Calculated properties

Ga2Al2GeO8 (C2/m), neutral interstitial Ge (Ge(i)), 26 atoms per supercell by AM05 => calculated widest DOS gap near the Fermi level EF 1.076 eV, calculated E_gap (HOMO-LUMO) 1.076 eV
Y3In2Al3N8 (Cm) by DFT-PBEsol => unit-cell edge length a 21.05 Å, b lattice parameter 3.204 Å, lattice parameter c 5.598 Å, calculated density 6.094 g/cm3, ⟨dNN⟩ 2.170 Å, angle β between the conventional lattice vectors a and c 95.81 deg